DFT results

wurtzite BeS (T = 300 K) was studied in r2SCAN, where its 100 × F_cubic/F_harmonic at classical thermal displacements equals 15, its percentage contribution of four-phonon processes to the scattering of heat-carrying phonons equals 4 and its tunnelling contribution as a percentage of thermal conductivity equals 0.00.
Within r2SCAN, BaCaMg2Si2 (space group P-3m1) (T = 300 K) is found to have a 100 × F_cubic/F_harmonic at classical thermal displacements of 17, a percentage contribution of four-phonon processes to the scattering of heat-carrying phonons of 12 and a tunnelling contribution as a percentage of thermal conductivity of 12.
Within r²SCAN+rVV10, MgWO4 (space group C2/c) (T = 600 K) is found to have a 100 × F_cubic/F_harmonic at classical thermal displacements of 20, a percentage contribution of four-phonon processes to the scattering of heat-carrying phonons of 16 and a tunnelling contribution as a percentage of thermal conductivity of 19.
Within r2SCAN, Ca5MgS6 (space group C2/m) (T = 600 K) is found to have a 100 × F_cubic/F_harmonic at classical thermal displacements of 24 and a percentage contribution of four-phonon processes to the scattering of heat-carrying phonons of 23.
rocksaline MgMoN2 (T = 300 K) was studied in r2SCAN, where its 100 × F_cubic/F_harmonic at classical thermal displacements equals 9, its percentage contribution of four-phonon processes to the scattering of heat-carrying phonons equals 2 and its tunnelling contribution as a percentage of thermal conductivity equals 0.00.
Mg5MnSe6 (space group C2/m) (T = 300 K) was studied in r2SCAN, where its 100 × F_cubic/F_harmonic at classical thermal displacements equals 21 and its percentage contribution of four-phonon processes to the scattering of heat-carrying phonons equals 15.
SrAlSiN3 (space group P21) (T = 600 K) was studied in r2SCAN, where its 100 × F_cubic/F_harmonic at classical thermal displacements equals 17, its percentage contribution of four-phonon processes to the scattering of heat-carrying phonons equals 8 and its tunnelling contribution as a percentage of thermal conductivity equals 7.
Within r2SCAN, alpha-WB (space group I41/amd) (T = 600 K) is found to have a 100 × F_cubic/F_harmonic at classical thermal displacements of 16, a percentage contribution of four-phonon processes to the scattering of heat-carrying phonons of 5 and a tunnelling contribution as a percentage of thermal conductivity of 3.